{"formula": "Mg2ScNbO6", "sg": "R3", "xc": "GGA-PBEsol", "volume per atom [Å³/atom]": 10.9}
{"formula": "HfAuAl", "sg": "Amm2", "xc": "r²SCAN", "volume per atom [Å³/atom]": 18.0}